DFT results

BaLa₅Te₆ (P4/nmm) by r2SCAN+rVV10 => total magnetic moment per atom 0.00 μ_B/atom